Computed values

1. silylated SiO2 (α-cristobalite, (101) face) with 2.4 –OSi(CH₃)₃ and 2.4 residual OH per nm², F atom (bonded to Si of the surface) of reacted SF4 (split into CH3F3S (with CH3 from the slab, with no bond to the surface) and F (on Si)), at a coverage of 0.61/nm²: r2SCAN ΔSCF on r2SCAN+rVV10 geometries (remark: its lab check passed, but had no case like this; one of several forms of this termination; other products may be lower) F 1s binding energy (referenced to the vacuum level of the adsorbate-free surface, calibrated to one measured line) 691.10 eV
2. amorphous HfO2 with 6.7 F atoms/nm², F atom (bonded to 2 Hf of the surface) of reacted XeF2 (split into Xe (with no bond to the surface) and 2 × F (on Hf)), at a coverage of 0.84/nm²: r2SCAN ΔSCF on r2SCAN+rVV10 geometries (remark: its lab check passed, but had no case like this; one small patch, and a learned potential made the glass; the surface is metastable, as it has a lower form; other products may be lower) F 1s binding energy (referenced to the vacuum level of the adsorbate-free surface, calibrated to one measured line) 691.57 eV
3. amorphous Al2O3 on amorphous InGaZnO4, added F atom (bonded to 2 Al at 1.89 to 1.91 Å with an angle of 135°; 0.7 Å into the amorphous Al2O3 from the interface) at an O vacancy with added F (charge +1; 0.7 Å into the amorphous Al2O3 from the interface) in a stack: HSE06 ΔSCF (remark: atoms' shifts narrowly missed their lab check; one small model of the interface; includes a wider rearrangement of the stack) core-level F 1s binding energy (on a scale that puts the mean O 1s line of the amorphous Al2O3 at 531 eV, calibrated to one measured line of each element) 685.95 eV
4. clean TiN(100) surface, F atom (bonded to Si, and to Ti of the surface; one of 2 alike) of intact adsorbed SiF2, at a coverage of 0.86/nm²: RPBE ΔSCF on r2SCAN+rVV10 geometries (remark: its lab check passed, but had no case like this) F 1s binding energy (referenced to the Fermi level, calibrated to one measured line) 686.01 eV
5. clean Al(111) surface, F atom (bonded to Al of the surface; one of 2 alike) of reacted MoF6 (split into F4Mo (on Al) and 2 × F (on Al)), at a coverage of 0.91/nm²: PBEsol ΔSCF on r2SCAN+rVV10 geometries (remark: its lab check passed, but had no case like this; other products may be lower) F 1s binding energy (referenced to the Fermi level, calibrated to one measured line) 683.78 eV
6. (0001)-oriented hexagonal La2O3 with a hydroxylated surface carrying 10.0 OH sites per nm², F atom (bonded to La of the surface; accepting 3 H bonds from O) of reacted F2 (split into 2 × F (on La)), at a coverage of 0.83/nm²: r2SCAN ΔSCF on r2SCAN+rVV10 geometries (remark: its lab check passed, but had no case like this; one of several forms of this termination; the surface is metastable, as it has a lower form; other products may be lower; a little less sure, as it converged slowly) F 1s binding energy (referenced to the vacuum level of the adsorbate-free surface, calibrated to one measured line) 686.59 eV
7. Si(100)-(2×1) with every dimer capped by one OH and one H, the OH groups aligned on one side of the row, F atom (in a molecule with no bond to the surface; bonded to Cl) of intact adsorbed ClF3, at a coverage of 0.85/nm²: r2SCAN ΔSCF on r2SCAN+rVV10 geometries (remark: the surface is metastable, as it has a lower form; at best metastable, as a reacted form is lower; less sure, as electrons probably drifted into a level that the hole pulls down; a charge-transfer final state, so the main line may lie higher) F 1s binding energy (referenced to the vacuum level of the adsorbate-free surface, calibrated to one measured line) 689.09 eV
8. wurtzite ZnO(10-10) fluorinated to 11.9 F/nm², F atom (in F5Mo; bonded to Mo, and to Zn of the surface; F-Mo 1.98 Å, F-surface Zn 2.13 Å) of reacted MoF6 (split into F5MoO (with O from the slab, on Zn) and F (on Zn)), at a coverage of 0.75/nm²: r2SCAN ΔSCF on r2SCAN+rVV10 geometries (remark: its lab check passed, but had no case like this; the surface is metastable, as it has a lower form; other products may be lower) F 1s binding energy (referenced to the vacuum level of the adsorbate-free surface, calibrated to one measured line) 691.94 eV
9. SiO2 on polar-face GaN, added F atom (bonded to 1 Si at 1.69 Å and 1 Ga at 2.06 Å with an angle of 120°; 1.0 Å into the amorphous SiO2 from the interface at the Ga face (0001) of GaN) at an O vacancy with added 2 F (charge 0; 0.9 Å into the amorphous SiO2 from the interface at the Ga face (0001) of GaN) in a stack: r2SCAN ΔSCF on HSE06 geometries (remark: atoms' shifts narrowly missed their lab check; one small model of the interface) F 1s BE referenced to the GaN VBM (calibrated to a single experimental peak) 685.21 eV
10. amorphous HfO2 on amorphous InGaZnO4, added F atom (bonded to 2 Hf at 2.04 to 2.11 Å with an angle of 131°; 2.4 Å into the amorphous HfO2 from the interface) at an O vacancy with added 2 F (charge 0; 0.8 Å into the amorphous HfO2 from the interface) in a stack: PBEsol ΔSCF on HSE06 geometries (remark: atoms' shifts narrowly missed their lab check; one small model of the interface; includes a wider rearrangement of the stack; atoms move off their sites) core-level F 1s binding energy (on a scale that puts the mean O 1s line of the amorphous HfO2 at 531 eV, calibrated to one measured line of each element) 685.70 eV
11. Al2O3 film on the As-terminated In0.5Ga0.5As(001) substrate, added F atom (bonded to 2 Al at 1.78 to 2.00 Å with an angle of 110°; 1.4 Å into the amorphous Al2O3 from the interface) at a regular As-As bond with added F (charge -1; 0.2 Å into the In0.5Ga0.5As from the interface) in a stack: PBEsol ΔSCF on HSE06 geometries (remark: atoms' shifts narrowly missed their lab check; one small model of the interface; the alloy is an ordered stand-in; the passivant doesn't stay bonded at the defect) F 1s BE referenced to the In0.5Ga0.5As VBM (calibrated to a single experimental peak) 685.83 eV
12. (0001)-oriented AlN with three-quarters of a monolayer of fluorine atoms, referenced to the topmost aluminum layer, surface F atom (bonded to Al; 0.1 Å below the adsorbate-free surface's top heavy atom; one of 2 alike) beside intact adsorbed CO, at a coverage of 1.00/nm²: HSE06 ΔSCF on r2SCAN+rVV10 geometries (remark: its lab check passed, but had no case like this; the slab has an unscreened polarization field; the slab's own field lowers the top's lines by roughly 0.55 eV against the substrate's; a bond of the surface opens) F 1s binding energy (referenced to the vacuum level of the adsorbate-free surface, calibrated to one measured line) 690.47 eV